Simulation summary

Task: estimate the LDA result for lead monoxide (PbO) (space group Pmn2_1) (fixed SnO cell).
Answer: electron effective mass m* 0.24 m0

Task: estimate the GW (G0W0 from PBE) result for LiSrIn3P4 (space group P-43m).
Answer: theoretical band-gap energy 0.85 eV

Q: What does GGA-PBEsol give for a 2D slab of tungsten telluride (WTe2) (uniaxial Δa/a0 = -3%, with a the shortest lattice vector)?
A: The ionization potential is 4.67 eV.

Q: What does GGA-PBEsol give for LiPtGa2 (space group Fm-3m)?
A: The elastic tensor component C44 is 71.48 GPa and the Poisson's ratio (Voigt–Reuss–Hill average) is 0.356.

Q: What does MACE-MPA-0 (machine-learned potential) give for WMoO6 (space group P4mm) (at 6 GPa)?
A: The minimum optical phonon frequency ω_min at the Γ point (imaginary modes negative) is -97.76 1/cm.

Q: What does LDA give for Sb3AsSe3 (space group R3m) (-1.2% uniaxial deformation along [1-100])?
A: The mean atomic volume is 27.6 Å^3/atom.

Task: estimate the RPBE result for BaSrTi2O6 (space group P4/mmm) (+1.2% uniaxial strain along [100]).
Answer: mean atomic volume 13.0 Å^3/atom

Q: What does r²SCAN give for PX-phase PTO ((110)-plane biaxial strain: -0.75%)?
A: The hole effective mass (harmonic mean over directions) is 1.218 m0.

Task: estimate the r²SCAN result for HfMoS5 (space group Pmn2_1).
Answer: electronic density of states near the Fermi level (within about 0.4 eV) 0.386 states/eV per atom

Q: What does GW (G0W0 from PBE) give for K2PtSeS (space group Pmmm) ((001)-plane biaxial strain: -2.4%)?
A: The theoretical direct gap Eg,dir is 2.996 eV.

Task: estimate the GGA-PBE result for Ta5VB4 (space group P-3m1).
Answer: maximum spin magnetic moment on a single atom 0.000 μB

Task: estimate the GGA-PBEsol result for Sn2HfZrO6 (space group P4/mmm).
Answer: theoretical direct gap Eg,dir 1.692 eV